Computed values

Crystal & Case & Theory & Remark & Maximum total EI cross section [Å²] & Electron kinetic energy at the ionisation cross-section peak (E$_{peak}$) [eV] \\
\hline
gaseous Sn(SiH3)3 & name: tris(silyl)tin & binary-encounter-Bethe (BEB) theory on Hartree-Fock orbitals with an ωB97M-V threshold & not checked against measurements & 17.8 & 56 \\
gaseous GeHMe2 & name: hydridodimethylgermanium & binary-encounter-Bethe (BEB) theory on Hartree-Fock orbitals with an ωB97M-V threshold & not checked against measurements & 10.1 & 65 \\
gaseous TiCl3(SMe) & name: trichloro(methanethiolato)titanium & binary-encounter-Bethe (BEB) theory on Hartree-Fock orbitals with an ωB97M-V threshold & not checked against measurements; Hartree-Fock's electronic state may differ from DFT's & 17.8 & 72 \\
gaseous ZrF(NH2) & name: amidofluorozirconium & binary-encounter-Bethe (BEB) theory on Hartree-Fock orbitals with an ωB97M-V threshold & not checked against measurements; Hartree-Fock's electronic state may differ from DFT's; a ground state's spin is unsure & 8.42 & 75 \\
gaseous ZnCl & name: zinc monochloride & binary-encounter-Bethe (BEB) theory on Hartree-Fock orbitals with an ωB97M-V threshold & not checked against measurements & 6.39 & 68 \\
gaseous MgCl(SMe) & name: chloro(methanethiolato)magnesium & binary-encounter-Bethe (BEB) theory on Hartree-Fock orbitals with an ωB97M-V threshold & not checked against measurements & 12.7 & 62 \\
gaseous SiH(NsBu2) & name: (di-sec-butylamido)hydridosilicon & binary-encounter-Bethe (BEB) theory on Hartree-Fock orbitals with an ωB97M-V threshold & not checked against measurements & 26.5 & 72 \\
gaseous SnI3 & name: tin triiodide & binary-encounter-Bethe (BEB) theory on Hartree-Fock orbitals with an ωB97M-V threshold & not checked against measurements & 19.3 & 52 \\